DFT results

r2SCAN+rVV10 predicts that a neutral S vacancy (site 6 of 6) in Mo3SnS6Se2 (space group P3m1) (36-atom cell) has an average displacement of first-nearest-neighbor atoms away from the defect site of 0.057 Å and a displacement d_max of the most displaced host atom of 0.157 Å.

DFT-r2SCAN predicts that neutral V_Ga in Ga2SrZn3 (space group P6/mmm) (36-atom cell) has an average displacement of first-nearest-neighbor atoms away from the defect site of -0.067 Å and a displacement d_max of the most displaced host atom of 0.073 Å.

DFT-r2SCAN predicts that neutral V_S (2-fold site) in HfS2Se2Sn (space group C2) (24-atom cell) (remark: doubtful: the result may have an error that comes from the set-up or the analysis) has an average displacement of first-nearest-neighbor atoms away from the defect site of 0.495 Å.

DFT-r2SCAN predicts that neutral V_Zr in Mo3Si4Zr2 (space group P21/c) (36-atom cell) has an average displacement of first-nearest-neighbor atoms away from the defect site of -0.120 Å and a displacement d_max of the most displaced host atom of 0.182 Å.

DFT-PBEsol predicts that a neutral C vacancy (3-fold site) in K3CuC4N4 (space group R3c) (48-atom cell) has an average displacement of first-nearest-neighbor atoms away from the defect site of -0.747 Å and a displacement d_max of the most displaced host atom of 0.757 Å.

DFT-r2SCAN gives a neutral Mo vacancy (next to 6 As, 3 Mo and 2 Nb) in NbMo3As6 (space group Cm) (30-atom cell) an average displacement of first-nearest-neighbor atoms away from the defect site of -0.003 Å and a displacement d_max of the most displaced host atom of 0.141 Å.

DFT-r2SCAN gives neutral S_In in C2InSSc4 (space group P-6m2) (32-atom cell) an average displacement of first-nearest-neighbor atoms away from the defect site of -0.013 Å and a displacement d_max of the most displaced host atom of 0.054 Å.

DFT-r2SCAN gives a neutral In vacancy (site 5 of 5) in In5GaP2Sb4 (space group Pmm2) (24-atom cell) an average displacement of first-nearest-neighbor atoms away from the defect site of -0.475 Å and a displacement d_max of the most displaced host atom of 0.740 Å.

DFT-r2SCAN gives neutral V_Ba in BBaNaO3 (space group C2/m) (48-atom cell) an average displacement of first-nearest-neighbor atoms away from the defect site of 0.051 Å and a displacement d_max of the most displaced host atom of 0.291 Å.

DFT-r2SCAN gives a neutral C vacancy (next to 6 Hf) in Hf3Zr2C4N (space group R-3m) (30-atom cell) an average displacement of first-nearest-neighbor atoms away from the defect site of 0.103 Å and a displacement d_max of the most displaced host atom of 0.108 Å.

DFT-r2SCAN predicts that neutral At_Cl in At2Cl2Cs2Pb (space group I4/mmm) (35-atom cell) has an average displacement of first-nearest-neighbor atoms away from the defect site of 0.254 Å and a displacement d_max of the most displaced host atom of 0.254 Å.

DFT-r2SCAN predicts that neutral In_Cu (site 4 of 4) in AgCu3In (space group P-1) (30-atom cell) has an average displacement of first-nearest-neighbor atoms away from the defect site of 0.090 Å and a displacement d_max of the most displaced host atom of 0.174 Å.